Computed values

Measurements on unstrained ZnMoO4 (wolframite, P2/c) find a band gap of 3.22 eV. Within TASK, monoclinic ZnMoO4 (zinc molybdate) (P2/c) (uniaxial ε_[001] = +3%, ε_⊥ = 0) is found to have a calculated minimum direct band gap of 3.118 eV.